First-principles data

Within DFT-PBEsol, ordered Cs0.5Rb0.5Os2O6 [I-4m2] (-3% equibiaxial strain in (001)) is found to have an average volume per atom of 13.9 Å^3/atom.

Within DFT-PBEsol, CuPt-ordered InGaP2 [R3m] (+0.5% uniaxial strain along [0001]) is found to have an average volume per atom of 22.8 Å^3/atom.

YSc2In3N6 [C2/m] (-0.8% axial strain in the [010] direction) was studied in DFT-PBEsol, where its average volume per atom equals 12.4 Å^3/atom.

Within DFT-HSE06, LiHS [Ama2] (applied [001]–[010] shear of +4.5%) is found to have a calculated min. direct gap of 4.632 eV.

TiSiO4 [F-43m] was studied in DFT-PBE, where its electron effective mass equals 3.82 m_e.

Within DFT-r2SCAN, Pt3PdGe4 [Pm] (-1% uniaxial strain along [010]) is found to have an average volume per atom of 16.3 Å^3/atom.

HfSiP2Cl2 [Pm] (0.5 GPa) was studied in DFT (LDA), where its DOS within ~0.2 eV of EF equals 0.134 states/eV per atom.

D023 HfAl3 [I4/mmm] (+1% biaxial strain in the (110) plane) was studied in DFT-r2SCAN, where its out-of-plane strain ε⊥ for the (110) orientation equals -0.329 %.

Within DFT-PBE, Ga3Al3N4P2 [Cm] is found to have a DOS within ~0.4 eV of EF of 0.032 states/eV per atom.

Within DFT-PBEsol, NiAs-type MoN [P63/mmc] is found to have a DOS within ~0.2 eV of EF of 0.794 states/eV per atom and a mean carrier speed at the Fermi energy of 3.686 10⁵ m/s.

rock-salt NaBr [Fm-3m] was studied in SevenNet-l3i5 (machine-learned potential), where its formation enthalpy equals -1.65 eV/atom. As measured, it has a formation enthalpy of -86 kcal/mol, or -1.86 eV/atom (298 K).

Cs2S3 [Cmc21] (keeping the Cs2Se3 lattice) was studied in HSE06@PBE, where its calculated min. direct gap equals 2.484 eV.